DFT results

BaSnRuO5 (R-3m) by r²SCAN → largest site-resolved magnetic moment 1.26 Bohr magnetons, energy gain of the FM state over the most stable alternative spin configuration -4 meV per magnetic atom
BiAl2Se5 (P1) by r²SCAN+rVV10 → total magnetic moment per atom 0.00 μB/atom
Ca4MgO5 (Pmn21), no spin by r²SCAN+U → D_calc 3.35 g cm⁻³
LiWSbO6 (Pbcn) by r²SCAN → total magnetic moment per atom 0.00 μB/atom
Ni6CoMn8O23F (P1) by HSE → cell volume per atom 9.3 Å³ per atom
K2SrRu2O7 (I4/mmm) by r²SCAN → largest site-resolved magnetic moment 1.27 Bohr magnetons, μ_0M_s 0.00 T, energy gain of the FM state over the most stable alternative spin configuration -109 meV per magnetic atom
LiSi2N3 (Cc), (010) surface by r²SCAN → E_surf 2.47 J/m^2
ZnSc2S4 (P4/mmm) by r²SCAN → bulk elastic modulus 92 GPa
Li4O3 (R3m) by r²SCAN → formation energy -1.70 eV atom⁻¹
Ba3BiSnO4 (C2/m) by r²SCAN → cell volume per atom 21.1 Å³ per atom
Ti(CO3)2 (R-3) by r²SCAN+rVV10 → total magnetic moment per atom 0.00 μB/atom
Cu2GeMoO6 (Ima2) by r²SCAN → cell volume per atom 13.2 Å³ per atom
Ba4Ti3V(BO3)8 (R-3c) by HSE → theoretical band gap 3.11 eV
CuRu2OI6 (P2/m) by r²SCAN+rVV10 → D_calc 5.91 g cm⁻³, decomposition energy ΔE_d (compound minus competing phases) 62 meV per atom, cohesive energy of the solid 3.17 eV atom⁻¹, density of states at the Fermi energy 0.55 per eV per atom
Ti5Sn2Si (I4/mcm) by r²SCAN → cell volume per atom 17.4 Å³ per atom
SrCrSnAs2 (Pbcm) by r²SCAN → cell volume per atom 23.8 Å³ per atom
Na4Li2Cu4SiTe7 (C2221) by r²SCAN, harmonic → r2SCAN wavenumber of the lowest Γ-point optical phonon (negative when imaginary) -33 cm-1, highest optical phonon frequency at the Gamma point calculated with r2SCAN without LO/TO splitting 391 cm-1, lowest cell-doubling phonon frequency (r2SCAN, negative if imaginary) -33 cm-1, largest imaginary phonon frequency (r2SCAN, given as negative, 0 if none) -33 cm-1, max. phonon freq. (r2SCAN) 393 cm-1
Li3MnO2F2 (Cc) by r²SCAN+U → largest site-resolved magnetic moment 3.37 Bohr magnetons, μ_0M_s 0.00 T, energy gain of the FM state over the most stable alternative spin configuration -13 meV per magnetic atom
SrHgS2 (R-3m) by the relaxation of a second structure type (r²SCAN+rVV10) → DFT bandgap difference (chalcopyrite minus original structure) -1.22 eV, volume change on transformation to the chalcopyrite structure -22.4 %
Ca3N2 (Ia-3), (211) surface by r²SCAN (remark: may be polar) → E_surf 1.11 J/m^2
Sr2LuMn2FeO9 (P21/c) by r²SCAN+U → largest site-resolved magnetic moment 3.88 Bohr magnetons, μ_0M_s 0.77 T, energy gain of the FM state over the most stable alternative spin configuration 2 meV per magnetic atom
BaLuAgTe3 (P21/m) by r²SCAN+rVV10 → D_calc 6.88 g cm⁻³, cohesive energy of the solid 4.34 eV atom⁻¹
TaV2Mo2C3 (I4/mmm), (1 1 2) face by GGA-PBEsol → E_surf 2.40 J/m^2
BaTcO3 (Pm-3m) by r²SCAN → total magnetic moment per atom 0.00 μB/atom
NiMnTi2O6 (R3) by r²SCAN+U → formation energy -2.66 eV atom⁻¹
BaHg3Fe2Os2O12 (Pn-3) by r²SCAN+rVV10 → E(lowest collinear) − E(noncollinear) 0.0 meV per magnetic atom, noncollinear stabilization energy with the crystal structure held fixed 3.0 meV per magnetic atom, energy lowering from the most stable planar or collinear to a non-coplanar spin structure 0.0 meV per magnetic atom, stabilisation energy of the lowest-energy order found (collinear or non-collinear) with respect to the candidate's own magnetic order 0.0 meV per magnetic atom, resultant moment per magnetic site with spin orientations relaxed 0.00 Bohr magnetons, net magnetization after relaxing the spin orientations 0.00 T
BaAgZnO3 (Cmcm) by r²SCAN → formation energy -1.56 eV atom⁻¹
SmBiMoO5 (C2/m) by r²SCAN+rVV10 → cell volume per atom 14.1 Å³ per atom
Cu3MoO6 (P-1) by r²SCAN → cell volume per atom 11.9 Å³ per atom
Cs4SnTe4 (P-43m) by r²SCAN+rVV10 → cell volume per atom 49.0 Å³ per atom
LaScC2 (C2/m) by r²SCAN → D_calc 4.98 g cm⁻³, decomposition energy ΔE_d (compound minus competing phases) 29 meV per atom, cohesive energy of the solid 6.22 eV atom⁻¹, density of states at the Fermi energy 0.43 per eV per atom
MgB12H10 (Imma) by r²SCAN → formation energy -0.27 eV atom⁻¹